DFT results

We ran r²SCAN on InNi2Zr2Sb(001) surface (I-42d) (top layer a half-occupied layer of Ni, then Zr2InSb) and found that its work function is 3.80 eV.
We ran r2SCAN+rVV10 on Zn3SrBa(170) surface (Cmcm) (top layer Zn, then BaZn) and found that its work function is 2.92 eV.
We ran r2SCAN+rVV10 on IrLa4Se2S(100) surface (P2/m) (top layer SeS, then La) and found that its work function is 5.71 eV.
When SnCoRh2(001) surface (I4/mmm) (top layer CoSn, then 2 Rh) is calculated with r²SCAN, the work function is 4.01 eV.
We ran r²SCAN on Ti4P3(100) surface (I-43d) (top layer a half-occupied layer of Ti, then P) and found that its work function is 3.62 eV.
We ran r²SCAN on Zn4Ca2Sr(011) surface (Immm) (top layer Ca, then Zn) and found that its work function is 3.04 eV.
When Al20Cr2U(111) surface (Fd-3m) (top layer 6 Al, then 3 Al) is calculated with r²SCAN, the work function is 4.16 eV.
When the (0001) surface of Ti8Al4CO3 (P-3m1) (ending in half a plane of O over Ti, Al, Ti, O, Ti, Al and Ti) is calculated with r²SCAN, the work function is 4.63 eV.
We ran r²SCAN on L21 GaMnRu2(111) surface (top layer Ru, then Mn) and found that its work function is 4.41 eV.
When ZrP2(001) surface (Pnma) (top layer P, then P) is calculated with r²SCAN, the work function is 5.57 eV.
We ran r²SCAN on GaAuTi6(100) surface (Pm-3) (top layer Ti2Ga, then Ti) and found that its work function is 4.07 eV.
When GaGd(110) surface (Cmcm) (top layer Gd, then Ga) is calculated with r²SCAN, the work function is 2.40 eV.
We ran r2SCAN+rVV10 on the (130) surface of Ba7TeSe5 (Cmcm) (ending in BaTe (out of BaTeSe2) over 2 Ba, 2 Se (out of BaTeSe2) and 2 Ba) and found that its work function is 1.98 eV.
When Al16Ru7Zr6(100) surface (Fm-3m) (top layer 4 Al, then Zr) is calculated with r²SCAN, the work function is 4.13 eV.
We ran r²SCAN on Sn2CuBa(010) surface (Cmcm) (top layer Ba, then Sn) and found that its work function is 1.77 eV.
When CuDyGe(10-10) surface (P63mc) (top layer CuGe, then 2 Dy) is calculated with r²SCAN, the work function is 4.37 eV.
When the (110) surface of LaFe4Al8 (I4/mmm) (ending in half a plane of LaFe2 over 2 Al) is calculated with r²SCAN, the work function is 3.13 eV.
We ran r²SCAN on Co3ScSi2(0001) surface (P6/mmm) (top layer 3 Co, then ScSi2) and found that its work function is 4.64 eV.
When Al4Ba7Ge9(131) surface (Fmm2) (top layer Ba, then BaAlGe) is calculated with r²SCAN, the work function is 2.95 eV.
We ran r²SCAN on C40 TaGe2(0001) surface (top layer TaGe2, then TaGe2) and found that its work function is 4.43 eV.
When Zr6CN(0001) surface (P-31c) (top layer N, then 3 Zr) is calculated with r²SCAN, the work function is 4.19 eV.
We ran r²SCAN on NiLaSi2(010) surface (Cmcm) (top layer a half-occupied layer of La, then Si) and found that its work function is 2.15 eV.
When Fe2YbGe2(001) surface (I4/mmm) (top layer Ge, then 2 Fe) is calculated with r²SCAN, the work function is 4.58 eV.
When the (103) surface of LaMnIrGe2 (I-4m2) (ending in Ir over Ge) is calculated with r²SCAN, the work function is 4.11 eV.